DFT results

## KLi₂NbO₄ (space group Ama2, orthorhombic)
PBEsol, Reuss's bound at 300 K results
Reuss-averaged bulk modulus at 300 K (PBEsol): 37 GPa

## Nb₃Ni₁₂Rh₈B₆ (space group Fm3̄m, cubic)
DFT-r2SCAN results
heat of formation: -0.41 eV/atom

## V₄WN₅ (space group P6̄m2, hexagonal)
DFT-PBE results
magnetic moment per atom: 0.00 μB/atom

## PbAl₂Sb₂O₇ (space group R32, rhombohedral)
DFT-HSE06 results
theoretical bandgap: 3.80 eV

## LiBaP₇ (space group P2₁3, cubic)
r2SCANh results
theoretical minimum direct energy gap: 3.11 eV
D_calc: 2.52 g cm⁻³
formation energy ΔE_cp relative to the most competing phases: 34 meV per atom

## Gd₂AlBC₂ (space group R3̄m, rhombohedral)
DFT-r2SCAN results
cell volume per atom: 14.3 A^3/atom

## Ag3ZrF10 (space group P-3m1)
DFT-r2SCAN results
largest local moment: 0.36 μ_B
magnetisation μ_0M: 0.00 T
FM stabilisation energy against the most favourable competing order: -34 meV per magnetic atom

## MnOF (space group C2/m, monoclinic)
r2SCAN+U results
transport spin polarization for the optimal current direction: 0.0 %
maximum altermagnetic spin splitting: 0.00 eV
mean altermagnetic band splitting: 0.000 eV

## KAlTe₂ (space group I4/mcm, tetragonal)
DFT-PBE results
D_calc: 3.97 g cm⁻³
atomization energy per atom: 3.08 eV/atom

## CsGa4As3S2 (space group P-4m2)
DFT-HSE06 results
theoretical minimum direct energy gap: 1.62 eV

## Fr2PaOF5 (space group I4mm)
r2SCAN+rVV10 results
D_calc: 6.19 g cm⁻³
formation energy ΔE_cp relative to the most competing phases: 91 meV per atom

## rhombohedral barium titanium oxide
the RPA on formation and cohesion (on PBEsol's orbitals) results
remark: from hcp Ti
formation energy in the random phase approximation: -3.33 eV/atom
experiment: BaTiO3 (P4mm): formation enthalpy -1659.8 kJ/mol (298 K)

## BaZnGe₂Se₆ (space group P1, triclinic)
HSEsol results
theoretical bandgap: 2.57 eV

## Hf₂TaN₂ (space group R3m, rhombohedral)
DFT-r2SCAN results
cell volume per atom: 13.2 A^3/atom

## MnWCl₇ (space group P1, triclinic)
r2SCAN+rVV10 results
transport spin polarization for the optimal current direction: 0.0 %
maximum altermagnetic spin splitting: 0.00 eV
mean altermagnetic band splitting: 0.000 eV

## K5Co2S6 (space group Cm)
DFT-r2SCAN results
largest local moment: 2.63 μ_B
magnetisation μ_0M: 0.00 T
FM stabilisation energy against the most favourable competing order: -25 meV per magnetic atom

## Co₃Sc₂F₁₅ (space group P2/m, monoclinic)
r2SCAN+U results
magnetic moment per atom: 0.00 μB/atom

## MgGa₂Te₄ (space group R3̄m, rhombohedral)
DFT-HSE06 results
theoretical minimum direct energy gap: 0.62 eV

## HgRhF₆ (space group R3̄, rhombohedral)
DFT-r2SCAN results
cell volume per atom: 14.0 A^3/atom

## LaCoRuAs₂ (space group Cccm, orthorhombic)
DFT-r2SCAN results
largest local moment: 0.87 μ_B
magnetisation μ_0M: 0.00 T
absolute value of the spin polarization at E_F: 0.0 %
FM stabilisation energy against the most favourable competing order: -2 meV per magnetic atom

## W₃Mo₂Se₆Cl₆ (space group P31m, trigonal)
r2SCAN+rVV10 results
D_calc: 6.33 g cm⁻³
atomization energy per atom: 4.48 eV/atom

## Zr₃C₂N (space group P6₃/mmc, hexagonal)
DFT-r2SCAN results
shear modulus μ: 121 GPa
Young's modulus: 309 GPa

## Zr₂(CN₂)N₂ (space group P3̄m1, trigonal)
r2SCAN+rVV10 results
shear modulus μ: 27 GPa
Young's modulus: 76 GPa

## Rb3EuO3 (space group C2/m)
DFT-r2SCAN results
D_calc: 4.47 g cm⁻³
atomization energy per atom: 3.65 eV/atom